Simulation summary

Within rev-vdW-DF2, Fe4Al3 (#139) (remark: doubtful: it includes the strain energy of another functional's geometry) is found to have a formation energy of -0.22 eV per atom. Within PET-MAD-S 1.6 (machine-learned potential), BaMgZnGa2 (#119) is found to have a formation energy of -0.38 eV per atom. Within HSE06, Hf3Zr3GaBi2 (#189) (remark: doubtful: it includes the strain energy of another functional's geometry) is found to have a formation energy of -0.51 eV per atom. Within HSE06, Zr3InC (Pm-3m) is found to have a formation energy of -0.66 eV per atom. Within BEEF-vdW, Fr3RbCu3Ag (#69) (remark: doubtful: it includes the strain energy of another functional's geometry) is found to have a formation energy of 0.25 eV per atom. Within HSE06, Mg2ZnHgTe4 (#6) is found to have a formation energy of -0.73 eV per atom. Within r2SCAN+rVV10+SOC, BaIr2As2 (I4/mmm) (remark: doubtful: it includes the strain energy of another functional's geometry) is found to have a formation energy of -0.72 eV per atom. Within PBEsol, Na4Al2Sc2Te5Se3 (#8) is found to have a formation energy of -1.00 eV per atom. NbCoAl (#62) was studied in N12 (remark: doubtful: it includes the strain energy of another functional's geometry), where its formation energy equals -0.38 eV per atom. Within PET-OMAD-S (machine-learned potential), NbAlC (#129) is found to have a formation energy of -0.33 eV per atom. CdHg2STe2 (#44) was studied in rSCAN (remark: doubtful: it includes the strain energy of another functional's geometry), where its formation energy equals -0.33 eV per atom. erbium vanadate (#88) was studied in PBEsol, where its formation energy equals -2.95 eV per atom.